DFT results

DFT (PBEsol) gives S substituting for N (site 2 of 2) in Al8C3N4 (R-3m) (1 in 12) a ΔE_sub of 2.27 eV.

HISS predicts that Fe5Co (P-1, no. 2) has an electronic DOS in a window of about ±0.4 eV centered on the Fermi energy of 0.332 states/eV per atom, a spin polarization near EF of -44.51 % and a highest spin moment of any atom of 3.088 μB.

DFT (PBEsol) gives V_Co^0 (site 2 of 2) in Co2Pt (Pnma, no. 62) (24-atom simulation cell) an electronic DOS in a window of about ±0.4 eV centered on the Fermi energy of 1.152 states/eV per atom, a spin polarization near EF of -53.68 %, a total magnetization of the cell of 29.79 μB and a highest spin moment of any atom of 1.885 μB.

DFT-LDA predicts that the (101) surface of Tl2SeBr6 (I4/m, no. 87) (film 11.8 angstroms in thickness) has a CBM depth below vacuum of 4.97 eV.

PET-MAD-S 1.6 (machine-learned potential) predicts that the (100) surface of Li2RaSnSe4 (I-42m) (3.6 Å film) has a surface energy σ of 0.39 J/m².

PBEsol+DMFT predicts that LaCrF6 (Fm-3m) has a largest long-lived d-shell local moment in the paramagnetic state of 2.928 μB and a largest instantaneous d-shell magnetic moment of 3.013 μB.

DFT-LDA predicts that WV2MoSe8 (Cm, no. 8) (remark: doubtful: it includes the strain energy of another functional's geometry) has an alloy formation enthalpy from the Cm parent compounds WV3Se8 and WMo3Se8 of -3.933 meV/atom.

HSE06 hybrid DFT predicts that TaPt (P4/mmm, no. 123) has a calculated band gap of 0.00 eV. Experimentally, TaPt (phase not stated) has a band gap of 0 eV (a metal, no gap).

PET-OMAD-S (machine-learned potential) gives a neutral C-on-Ge antisite (site 1 of 2) in SnSi4C3Ge2 (P3m1) (30-atom cell, from the pure elements) a formation enthalpy of -0.77 eV.

r2SCAN meta-GGA predicts that Sn_Au^0 in Ni5AuSn2 (Ama2, no. 40) (48-atom simulation cell) has an electronic DOS in a window of about ±0.4 eV centered on the Fermi energy of 0.630 states/eV per atom.

HSE06 hybrid DFT predicts that the (110) surface of Sc2PdCu (P4/mmm, no. 123) (film 6.9 angstroms in thickness) has a workfunction of 3.40 eV.

MS1 gives Zn_Si (site 2 of 4) in Pd3NiSi4 (Pm, no. 6) (on 1 of 16 sublattice sites) an electronic DOS in a window of about ±0.4 eV centered on the Fermi energy of 0.263 states/eV per atom.

DFT (PBEsol) gives LaSc3O6 (R3, no. 146) a formation energy from the elements of -3.58 eV per atom.

HSEsol predicts that Se substituting for Te (site 2 of 4) in Pb5SnTe6 (P2/m) (1 in 12) (remark: doubtful: the cells may differ in a second way, such as a distortion that only some of them made, so their differences needn't come from the stated change) has a calculated largest eigenvalue gap in the neighborhood of the Fermi level of 0.878 eV and a calculated electronic gap between occupied and empty levels of 0.878 eV.

HSE06 hybrid DFT gives In_Sc^0 (site 2 of 2) in MgSc4In3 (Pmma, no. 51) (32-atom simulation cell) an electronic DOS in a window of about ±0.4 eV centered on the Fermi energy of 0.521 states/eV per atom.

MACE-MPA-0 (machine-learned potential) gives B4As3P (P-43m, no. 215) an atomic volume of 13.3 Å^3/atom.